| Crystal | Symmetry | System | Method | Remark | Result |
|---|---|---|---|---|---|
| In4Se3S | P-6m2 | - | PBE+D3(BJ) | - | ΔE relative to the P3m1 configuration 0.034 meV atom⁻¹; directional harmonic mean hole mass ⟨1/m_h*⟩⁻¹ 0.141 m_0 |
| W2S3Se | P-6m2, hexagonal | P-6m2 chemical order, 15% hetero-pairs | LDA | doubtful: it includes the strain energy of another functional's geometry | ΔE relative to the P3m1 configuration 2.171 meV atom⁻¹ |